DFT results

* ordered GaP0.75As0.25 (R-3m), on the lattice of In4P3As: DFT (PBEsol) DOS within ~0.2 eV of E_F 0.504 states/eV per atom
* SnInAuCu3 (P3m1): N12 DOS within ~0.2 eV of E_F 0.323 states/eV per atom